Simulation summary

[PBEsol] a-SiO2 (4.1 OH/nm²), band of the symmetric C-H stretch of CH3 bonded to O (the lower in wavenumber of 2 such; one mode per cell) at the reacting site after the step O-H* + O-Hf(OMe)3* → (O)2Hf(OMe)2* + MeOH (earlier: Hf(OMe)4 monomer binds at O-H and loses OMe as MeOH), 1.5 nm² per periodic cell (remark: such values missed their lab check in r2SCAN+rVV10; one small patch, and a learned potential made the glass; the product may have lower forms): harmonic wavenumber = 2825 1/cm